{"formula": "Al hopping along Si⁰-Si³⁺-O at a rough Si(001)/SiO2 interface (entry 6: Si-Si 2.26 Å, Si-O-Si 129°) with charge +2", "xc": "PET-MAD (a learned potential)", "reaction energy of the hop [eV]": -0.111, "E_m [eV]": 0.26}
{"formula": "phosphorus diffusion via O-Si⁴⁺-O around site 113 (Si-O-Si bond angles of 148° and 147°) in amorphous SiO2 in the presence of an O vacancy", "xc": "r2SCAN (VASP, relaxed)", "reaction energy of the hop [eV]": -0.538, "E_m [eV]": 0.876}
{"formula": "O→Si⁴⁺→N hop of Li around site 20 in a-SiO2 model E (N on the O site, Si-O-Si bond angles of 120° and 127°)", "xc": "PET-MAD (a learned potential)", "reaction energy of the hop [eV]": -0.596, "E_m [eV]": 0.164}
{"formula": "silicon migration across the 151° Si⁴⁺–O–Si⁴⁺ bridge (no. 44) in model B of SiO2 glass strained by +12.0%", "xc": "PET-MAD (a learned potential)", "reaction energy of the hop [eV]": -0.211, "E_m [eV]": 1.89}
{"formula": "nitrogen diffusion via the Si⁰–Si²⁺–O pathway at the -1.2% strained SiO2/Si(001) interface (model B, entry 35, d(Si–Si) = 2.42 Å, ∠Si–O–Si = 145°)", "xc": "DFT-HSE06", "reaction energy of the hop [eV]": 4.23, "E_m [eV]": 4.56}
{"formula": "O hopping along Si³⁺-O-Si⁴⁺ at a Si(111)/SiO2 interface, model A (across 44: Si-O-Si 168°)", "xc": "PET-MAD (a learned potential)", "reaction energy of the hop [eV]": 0.000, "E_m [eV]": 0.671}
{"formula": "single C atom moving along the O–Si⁴⁺–O linkage around site no. 31 (θ(Si–O–Si) = 161°, 148°) at the model A Si(001)–SiO2 interface with a total charge of -1", "xc": "HSE06 (CP2K, on a learned potential's structure)", "reaction energy of the hop [eV]": -0.958, "E_m [eV]": 0.315}
{"formula": "N hopping along Si¹⁺-B(for O)-Si³⁺ at a Si(001)/SiO2 interface, model B (across 31: Si-O-Si 167°) at +8.5% strain", "xc": "PET-MAD (a learned potential)", "reaction energy of the hop [eV]": -0.784, "E_m [eV]": 2.75}
{"formula": "B hopping along Si⁰-Si³⁺-O at a rough Si(001)/SiO2 interface (entry 61: Si-Si 2.32 Å, Si-O-Si 171°)", "xc": "HSE06 (VASP, on relaxed structures, arrangements: 3, test path: True)", "reaction energy of the hop [eV]": -0.144, "E_m [eV]": 0.939}
{"formula": "Si hopping along Si⁰-C(for Si²⁺)-O at a Si(001)/SiO2 interface, model B (entry 46: Si-Si 2.34 Å, Si-O-Si 150°) at +1.4% strain", "xc": "PET-MAD (a learned potential)", "reaction energy of the hop [eV]": 0.854, "E_m [eV]": 3.44}
{"formula": "B hopping along Ge(for Si⁰)-Si³⁺-O at a Si(110)/SiO2 interface, model E (entry 1: Si-Si 2.34 Å, Si-O-Si 115°) at -1.0% strain with charge +1", "xc": "PET-MAD (a learned potential)", "reaction energy of the hop [eV]": -1.15, "E_m [eV]": 0.204}
{"formula": "Si²⁺ → Si²⁺ → CH2 hop of B in Si(110)/SiO2 interface model A (CH2 on the O site, entry 42, Si–Si 2.34 Å, Si–O–Si 145°, ε = -2.6%)", "xc": "PET-MAD (a learned potential)", "reaction energy of the hop [eV]": 0.785, "E_m [eV]": 1.16}